Calculated properties

Formula; Space group; Functional; Result
C21H14N2O3; P21; r2SCAN+rVV10; "number of 2p electrons per nitrogen atom in filled states 3.5; occupied N 2p band center relative to the valence band maximum -4.93 eV"
FrSr(BH4)3; P21212; r²SCAN; "number of 2p electrons per boron atom in filled states 2.9; occupied B 2p band center relative to the valence band maximum -0.82 eV; number of 1s electrons per hydrogen atom in filled states 1.0; occupied H 1s band center relative to the valence band maximum -2.01 eV"